First-principles data

reaction AlCpCl2* → AlCpCl* + Cl* on Al-terminated RuAl(100) / rev-vdW-DF2 (remark: this method puts whole depositions too far uphill) / reaction energy E_rxn, non-interacting separate adsorbates 0.45 eV
surface reaction cyclo[C(CH₂CH₃)CH₂CH₂CH₂CH₂](ads) → cyclo[C(CH₂CH₃)CH₂CH₂CH₂CH](ads) + H(ads) on Ir(111) / optB88-vdW//rev-vdW-DF2 (remark: not checked against measurements) / reaction energy E_rxn, non-interacting separate adsorbates -0.44 eV
the reaction MoOI* → MoI* + O* on Mo(111) / optB88-vdW//rev-vdW-DF2 (remark: this method puts whole depositions too far uphill) / reaction energy E_rxn, non-interacting separate adsorbates 0.26 eV
amorphous Si3N4 with 4.3 NH2 and 4.3 NH per nm², reaction Co(CO)3(NO) → Co(CO)2(NO)* + CO, 1.16 nm² cell / r²SCAN+rVV10 (remark: not checked against measurements; its edge-sharing tetrahedra may be unusually reactive; one patch of a glass that a learned potential made; the slab has a lower form) / energy of the adsorbed products relative to the separated reactants 0.06 eV / energy of the separated products relative to the separated reactants 0.29 eV / energy required to desorb the gaseous product 0.23 eV
amorphous SiO₂ with 4.1×10¹⁴ OH/cm², reaction [C2H2N3]* + Ru(tmm)(CO)3 → [C2H2N3]Ru(tmm)(CO)2* + CO (Ru(tmm)(CO)3 = tricarbonyl(trimethylenemethane)ruthenium) at a full inhibitor layer of 1,2,4-triazole (bound by triazole + OH* → C2H2N3* + H2O; 3.4 per nm²), less one molecule per cell,, 1.45 nm² cell / ωB97M-V//r²SCAN+rVV10 (remark: not checked against measurements; one patch of a glass that a learned potential made; the slab has a lower form) / energy of the adsorbed products relative to the separated reactants 0.11 eV / energy of the separated products relative to the separated reactants 0.33 eV
reaction Ti(N(CH3)2)2(NH2)(Cp)* → Ti(N(CH3)2)(NH2)(Cp)* + N(CH3)2* on N/Ti-terminated TiN(100) / r²SCAN+rVV10//rev-vdW-DF2 (remark: this method puts whole depositions too far uphill) / reaction energy E_rxn, non-interacting separate adsorbates -0.56 eV
reaction Ti(CH3CH(CH3)O)4* → Ti(CH3CH(CH3)O)3(CH3C(CH3)O)* + H* on Si-terminated C54-TiSi2(111) / optB88-vdW//rev-vdW-DF2 (remark: this method puts whole depositions too far uphill) / reaction energy E_rxn, non-interacting separate adsorbates 0.60 eV
reaction NHNH* → 2 NH* on Mo/N-terminated β-Mo2N(001) / rev-vdW-DF2 (remark: not checked against measurements) / reaction energy E_rxn, non-interacting separate adsorbates -1.37 eV